Calculated properties

Q: What does PBE give for Sn4ZnSe5 [I4/mmm, no. 139] (at 1.5 GPa) (remark: doubtful)?
A: The D(E) averaged from about 0.2 eV below to about 0.2 eV above EF is 0.093 states/eV per atom.